At the DD-RSH-CAM level, a substitutional rhenium impurity in cubic diamond (C) shows a closest rhenium–carbon distance, charge state +1 of 1.83 Å, a displacement of Re from the lattice site in charge state +1 of 0.04 Å, a closest rhenium–carbon distance, charge state 0 of 1.83 Å, a displacement of Re from the lattice site in charge state 0 of 0.02 Å, a closest rhenium–carbon distance, charge state -1 of 1.83 Å and a displacement of Re from the lattice site in charge state -1 of 0.01 Å. At the r²SCAN level, rhenium at the silicon position in 3C-SiC shows a closest rhenium–carbon distance, charge state 0 of 1.98 Å and a displacement of Re from the lattice site in charge state 0 of 0.08 Å.